Simulation summary

| compound | functional | remark | result |
|---|---|---|---|
| amorphous Si65N20C15 (2.720 g/cc) | r²SCAN+rVV10 | a learned potential made the glass | elastic modulus 189 GPa; average distance between bonded atoms 2.026 Å; E_form -0.175 eV atom⁻¹; mean normal stress (positive in compression) -0.94 GPa |
| amorphous Si11C33O6H50 (at.%, 2.115 g/cc) | r²SCAN+rVV10 | a learned potential made the glass | elastic modulus 115 GPa; average distance between bonded atoms 1.698 Å; E_form -0.211 eV atom⁻¹; mean normal stress (positive in compression) 13 GPa |
| amorphous B20C54H10N16 (2.519 g/cc) | r²SCAN+rVV10 | a learned potential made the glass | elastic modulus 305 GPa; mean coordination number ⟨r⟩ 3.34; average distance between bonded atoms 1.482 Å; E_form 0.0780 eV atom⁻¹; mean normal stress (positive in compression) 9.8 GPa |
| amorphous C95H5 at 3.118 g/cm³ | r²SCAN+rVV10 | a learned potential made the glass | elastic modulus 732 GPa; mean coordination number ⟨r⟩ 3.75; average distance between bonded atoms 1.522 Å; E_form 0.584 eV atom⁻¹; mean normal stress (positive in compression) 11 GPa |
| amorphous C (3.044 g/cc) | r²SCAN+rVV10 | a learned potential made the glass | elastic modulus 668 GPa; mean coordination number ⟨r⟩ 3.65; average distance between bonded atoms 1.516 Å; E_form 0.640 eV atom⁻¹; mean normal stress (positive in compression) 7.8 GPa |
| amorphous C56B25N10Si9 (3.165 g/cc) | r²SCAN+rVV10 | a learned potential made the glass | elastic modulus 502 GPa; mean coordination number ⟨r⟩ 3.92; average distance between bonded atoms 1.621 Å; E_form 0.268 eV atom⁻¹; mean normal stress (positive in compression) 18 GPa |
| amorphous C95B5 at 3.090 g/cm³ | r²SCAN+rVV10 | a learned potential made the glass | elastic modulus 688 GPa; mean coordination number ⟨r⟩ 3.73; average distance between bonded atoms 1.535 Å; E_form 0.578 eV atom⁻¹; mean normal stress (positive in compression) 7.0 GPa |
| amorphous B51C29N15H5 at 2.817 g/cm³ | r²SCAN+rVV10 | a learned potential made the glass | elastic modulus 450 GPa; mean coordination number ⟨r⟩ 4.18; average distance between bonded atoms 1.608 Å; E_form 0.00236 eV atom⁻¹; mean normal stress (positive in compression) 15 GPa |
| amorphous B35H35N30 at 1.638 g/cm³ | r²SCAN+rVV10 | a learned potential made the glass | elastic modulus 82.8 GPa; mean coordination number ⟨r⟩ 3.31; average distance between bonded atoms 1.487 Å; E_form -0.589 eV atom⁻¹; mean normal stress (positive in compression) 0.43 GPa |
| amorphous C84H11Si5 at 2.723 g/cm³ | r²SCAN+rVV10 | a learned potential made the glass | elastic modulus 407 GPa; mean coordination number ⟨r⟩ 3.52; average distance between bonded atoms 1.551 Å; E_form 0.522 eV atom⁻¹; mean normal stress (positive in compression) 7.2 GPa |
| amorphous B46H38N16 (1.966 g/cc) | r²SCAN+rVV10 | a learned potential made the glass | elastic modulus 163 GPa |
| amorphous C54B26Si11N9 at 2.165 g/cm³ | r²SCAN+rVV10 | a learned potential made the glass | elastic modulus 202 GPa; mean coordination number ⟨r⟩ 3.38; average distance between bonded atoms 1.615 Å; E_form 0.210 eV atom⁻¹; mean normal stress (positive in compression) -1.7 GPa |
| amorphous C48B42Si10 (2.847 g/cc) | r²SCAN+rVV10 | a learned potential made the glass | elastic modulus 368 GPa; average distance between bonded atoms 1.667 Å; E_form 0.305 eV atom⁻¹; mean normal stress (positive in compression) 12 GPa |
| amorphous C55B45 at 2.106 g/cm³ | r²SCAN+rVV10 | a learned potential made the glass | elastic modulus 245 GPa; mean coordination number ⟨r⟩ 3.65; average distance between bonded atoms 1.592 Å; E_form 0.399 eV atom⁻¹; mean normal stress (positive in compression) -4.0 GPa |
| amorphous C60B18N17Si5 at 2.311 g/cm³ | r²SCAN+rVV10 | a learned potential made the glass | elastic modulus 223 GPa; mean coordination number ⟨r⟩ 3.18; average distance between bonded atoms 1.512 Å; E_form 0.113 eV atom⁻¹; mean normal stress (positive in compression) 1.5 GPa |
| amorphous Si73N27 (2.443 g/cc) | r²SCAN+rVV10 | a learned potential made the glass | elastic modulus 139 GPa; mean coordination number ⟨r⟩ 3.72; average distance between bonded atoms 2.103 Å; E_form -0.284 eV atom⁻¹; mean normal stress (positive in compression) -1.9 GPa |
| amorphous B30C53N17 (at.%, 2.332 g/cc) | r²SCAN+rVV10 | a learned potential made the glass | elastic modulus 258 GPa; mean coordination number ⟨r⟩ 3.22; average distance between bonded atoms 1.496 Å; E_form 0.0735 eV atom⁻¹; mean normal stress (positive in compression) 2.5 GPa |
| amorphous B35H46N14Si5 (1.932 g/cc) | r²SCAN+rVV10 | a learned potential made the glass | elastic modulus 133 GPa; mean coordination number ⟨r⟩ 4.84; average distance between bonded atoms 1.726 Å; E_form -0.236 eV atom⁻¹; mean normal stress (positive in compression) 8.8 GPa |
| amorphous C45Si30B20N5 (2.765 g/cc) | r²SCAN+rVV10 | a learned potential made the glass | elastic modulus 310 GPa; average distance between bonded atoms 1.790 Å; E_form 0.0702 eV atom⁻¹; mean normal stress (positive in compression) -4.0 GPa |
| amorphous B57H8Si35 (2.278 g/cc) | r²SCAN+rVV10 | a learned potential made the glass | elastic modulus 171 GPa; mean coordination number ⟨r⟩ 5.15; average distance between bonded atoms 1.968 Å; E_form 0.220 eV atom⁻¹; mean normal stress (positive in compression) -1.0 GPa |
| amorphous H50C30Si12O8 at 2.108 g/cm³ | r²SCAN+rVV10 | a learned potential made the glass | elastic modulus 106 GPa; average distance between bonded atoms 1.700 Å; E_form -0.341 eV atom⁻¹; mean normal stress (positive in compression) 11 GPa |
| amorphous C35Si25B20N20 (2.934 g/cc) | r²SCAN+rVV10 | a learned potential made the glass | elastic modulus 316 GPa; mean coordination number ⟨r⟩ 3.68; average distance between bonded atoms 1.702 Å; E_form -0.146 eV atom⁻¹; mean normal stress (positive in compression) 3.7 GPa |
| amorphous C69Si31 at 2.896 g/cm³ | r²SCAN+rVV10 | a learned potential made the glass | elastic modulus 314 GPa; average distance between bonded atoms 1.762 Å; E_form 0.475 eV atom⁻¹; mean normal stress (positive in compression) 4.3 GPa |
| amorphous B30C41N29 (at.%, 2.464 g/cc) | r²SCAN+rVV10 | a learned potential made the glass | elastic modulus 271 GPa; mean coordination number ⟨r⟩ 3.11; average distance between bonded atoms 1.461 Å; E_form -0.188 eV atom⁻¹; mean normal stress (positive in compression) 4.4 GPa |
| amorphous C95Si5 (3.483 g/cc) | r²SCAN+rVV10 | a learned potential made the glass | elastic modulus 859 GPa; mean coordination number ⟨r⟩ 3.97; average distance between bonded atoms 1.566 Å; E_form 0.624 eV atom⁻¹; mean normal stress (positive in compression) 25 GPa |
| amorphous Se70Ga30 | r²SCAN+rVV10 | a learned potential made the glass | elastic modulus 25.1 GPa; mean coordination number ⟨r⟩ 2.88; average distance between bonded atoms 2.420 Å; E_form -0.404 eV atom⁻¹ |
| amorphous C27H38N7Si28 (2.409 g/cc) | r²SCAN+rVV10 | a learned potential made the glass | elastic modulus 181 GPa; average distance between bonded atoms 1.850 Å; E_form -0.142 eV atom⁻¹; mean normal stress (positive in compression) 5.2 GPa |
| amorphous Sb15Te85 (at.%) | r²SCAN+rVV10 | a learned potential made the glass | elastic modulus 19.8 GPa; E_form 0.0806 eV atom⁻¹ |
| amorphous C80Si20 (2.806 g/cc) | r²SCAN+rVV10 | a learned potential made the glass | elastic modulus 323 GPa; mean coordination number ⟨r⟩ 3.59; average distance between bonded atoms 1.681 Å; E_form 0.555 eV atom⁻¹; mean normal stress (positive in compression) 4.8 GPa |
| amorphous B22C73H5 (2.493 g/cc) | r²SCAN+rVV10 | a learned potential made the glass | elastic modulus 343 GPa; mean coordination number ⟨r⟩ 3.48; average distance between bonded atoms 1.529 Å; E_form 0.459 eV atom⁻¹; mean normal stress (positive in compression) 3.7 GPa |
| amorphous C90B10 (3.100 g/cc) | r²SCAN+rVV10 | a learned potential made the glass | elastic modulus 717 GPa; mean coordination number ⟨r⟩ 3.85; average distance between bonded atoms 1.551 Å; E_form 0.556 eV atom⁻¹; mean normal stress (positive in compression) 6.6 GPa |
| amorphous C35H50Si15 (1.948 g/cc) | r²SCAN+rVV10 | a learned potential made the glass | elastic modulus 104 GPa; average distance between bonded atoms 1.798 Å; E_form -0.0339 eV atom⁻¹; mean normal stress (positive in compression) 5.9 GPa |